First-principles data

When ordered InAs0.25Sb0.75 (R3m, No. 160) is calculated with DFT-r2SCAN (remark: without LO-TO splitting), the highest optical phonon frequency at Γ is 207 cm⁻¹.